Calculated properties

Crystal, Space group, Theory, Largest electrons' part of the Pockels coefficient [pm/V]
tetragonal La2AgCuO2S2, "P-4m2, tetragonal", r2SCAN, 0.01